formula, symmetry, system, method, remark, result
reaction Ru(Me-amd)2(CO)2(g) + SiCl4(g) → RuSi(s) + 2 CH3NCCH2(g) + 1/4 C2H4(g) + 3/2 HCN(g) + 2 CO(g) + 4 HCl(g) + 1/2 NH3(g), -, "Me-amd: N,N'-dimethylacetamidinate", optB88-vdW//rev-vdW-DF2, "this method missed its lab check, putting depositions too far uphill", "reaction energy (electronic) 9.97 eV; thermodynamic driving force as ΔG of reaction at 200 °C, each gas at 1 bar 3.18 eV; thermodynamic driving force as ΔG of reaction at 300 °C, each gas at 1 bar 1.95 eV; thermodynamic driving force as ΔG of reaction at 400 °C, each gas at 1 bar 0.72 eV"
Ag, -, substitutional Ir (Ir_Ag), r2SCAN, the same calculation in PBEsol missed its lab check, "relaxation volume ΔV_rel -4.7 Å^3; biaxial strain coefficient of the formation energy, (111) plane, tensile strain positive 33 meV/%; ∂E_form/∂ε for [100] uniaxial loading with free lateral relaxation, tensile strain positive 4 meV/%"
a-SiO2 with OH coverage of 4.1 nm⁻², -, "C atom (bonded to H and 2 C; one of 4 alike) of intact adsorbed MgCp2, adsorbed at a surface density of 0.69 × 10¹⁴ per cm²", HSE06 ΔSCF on r²SCAN+rVV10 geometries, "its lab check passed, but had no case like this; one small patch, and a learned potential made the glass; the surface is metastable, as it has a lower form; partly dissociated, with a bond stretched by over 18%", "C 1s core ionization energy (relative to the vacuum level of the surface with no adsorbate, calibrated using one experimental peak) 288.74 eV"
mono-Br-terminated Si(100)-(2×1) (one Br bonded to each dimer atom), -, "etch step (*Si)2(*SiBr)SiBr + Br2(g) → (*Si)2SiBr2 + *SiBr2 (Br2 breaking the Si-Si dimer bond), lateral cell area of 1.18 nm²", HSE06-D3(BJ)//r²SCAN+rVV10, not checked against measurements, binding energy of the reactant on the surface before reaction (negative if bound) -0.28 eV
a 6-atom Al cluster on bare β-Si3N4(0001), -, lowest flat-lying form, r²SCAN+rVV10, "the surface is metastable, as it has a lower form; the flat form isn't level", "shortest Al-Al internuclear distance in the cluster 2.49 Å; d_min to surface N 1.83 Å; Σq_Bader over the cluster atoms 7.18 e; ms of the cluster (Hirshfeld, net) 0.0 Bohr magnetons; adhesion energy relative to the free cluster frozen in its supported geometry (positive = bound) 18.35 eV"
amorphous oxide of Ga and Zn in the atomic ratio 1:2, -, "11 O atoms (those within 4 Å of the defect) at an O vacancy (charge +2; the missing O was bonded to 1 Ga and 3 Zn; nearest metals Ga at 2.1 Å, Zn at 2.2 Å, Zn at 2.4 Å, Zn at 3.1 Å and Zn at 3.1 Å)", r2SCAN, "not checked against measurements; a learned potential made the glass; without the cell's charged background, about 0.2 eV higher per unit of positive charge", "mean O 1s ΔBE (initial state, same atoms, defective minus defect-free) 0.26 eV"
gas-phase reaction [RhCl(CO)2]2 → 2 RhCl(CO)2, -, -, a collision-limit estimate on r²SCAN-D4//PBE0-D3(BJ), not checked against measurements, log10 of an upper bound on the high-pressure rate constant in s⁻¹ at 200 °C -5.0; log10 of an upper bound on the high-pressure rate constant in s⁻¹ at 300 °C -0.6; log10 of an upper bound on the high-pressure rate constant in s⁻¹ at 400 °C 2.5
molybdenum silicide Mo5Si3, I4/mcm, "hop of a host Si atom into an adjacent Si vacancy, Si(8h) → Si(4a) jump, length 3.79 Å, vector (-0.17, -0.33, 0.25) in fractional coordinates", PBEsol, not checked against measurements, migration energy Em 5.71 eV; energy barrier for the reverse jump 5.05 eV
BCl2 adsorbed on the Ru(0001) surface, -, -, rev-vdW-DF2, "some starts fell apart, so it may be short-lived", Bader net charge Q_ads -0.34 e; ΔΦ upon adsorption (1 adsorbate per 1.02 nm²) -0.18 eV; largest harmonic frequency of the adsorbed species 602 cm^-1
an isolated pair of neutral K and Hg atoms, -, "lowest electronic state found, spin-unrestricted", scalar-relativistic r²SCAN, -, number of unpaired electrons (nα − nβ) at r = 2.2 Å 1; number of unpaired electrons (nα − nβ) at r = 2.4 Å 1; number of unpaired electrons (nα − nβ) at r = 2.6 Å 1; number of unpaired electrons (nα − nβ) at r = 2.8 Å 1; number of unpaired electrons (nα − nβ) at r = 3 Å 1; number of unpaired electrons (nα − nβ) at r = 3.25 Å 1
amorphous Ga2O3, -, "O atom (bonded to 4 Ga; 2.64 Å from the defect) at an O vacancy holding one H (charge +1; as H on metal; the missing O was bonded to 3 Ga; nearest metals Ga at 1.9 Å, Ga at 2.2 Å, Ga at 2.3 Å, Ga at 3.3 Å and Ga at 3.7 Å)", r2SCAN, such values missed their lab check; a learned potential made the glass, C_Q (e²qQ/h) of ¹⁷O -3.29 MHz; electric-field-gradient (EFG) asymmetry η 0.84
aluminum arsenide AlAs, F-43m, "Zr substituting for Al at an intrinsic stacking fault (ISF) on (111), charge state +1", PBEsol on r²SCAN geometries, not checked against measurements, "dopant segregation energy at the site closest to the fault plane, taken from the side of the polar fault with the lower dopant energy, negative values meaning segregation is favored -0.075 eV"
gaseous AlHPh, -, name: hydrido(phenyl)aluminium, binary-encounter-Bethe (BEB) theory on Hartree-Fock orbitals with an ωB97M-V threshold, not checked against measurements, peak electron-impact total ionization cross section (TICS) 16.4 Å²; electron energy at the peak of the ionisation cross section 67 eV
"HfO2 in the polar orthorhombic Pca2_1 structure with La replacing 6.25% and Y replacing 6.25% of the cations, charge-balanced by vacancies on 3.12% of the O sites", -, "all stresses relaxed to zero, one SQS model Hf28La2Y2O62, homogeneous (not domain-wall) switching with polar and spacer layers swapped", r²SCAN+rVV10, this method missed its lab check; real films switch at far lower fields, "forward-switching intrinsic Ec, from the steepest gradient of the energy–polarization path 11.1 MV/cm; homogeneous-switching coercive field from the path's steepest slope, backward 6.6 MV/cm"
gaseous TiCp(OH)3⁺, -, "doublet, cation of: (cyclopentadienyl)trihydroxotitanium", ωB97X-D3(BJ), -, shortest central atom–ligand distance d(Ti–C) 2.384 Å; maximum centre-to-ligand Ti–C distance 2.839 Å; shortest central atom–ligand distance d(Ti–O) 1.750 Å; maximum centre-to-ligand Ti–O distance 1.760 Å; minimum Cp–Ti–O angle 101 degrees; greatest angle between the Ti–Cp and Ti–O vectors 125 degrees
amorphous Ga-Zn oxide (Ga:Zn = 1:1), -, "O atom (bonded to 1 Ga and 2 Zn at 1.81 to 1.99 Å), defect-free, quenched sample 2", HSE06 on r²SCAN geometries, such values missed their lab check; a learned potential made the glass, C_Q (e²qQ/h) of ¹⁷O 5.03 MHz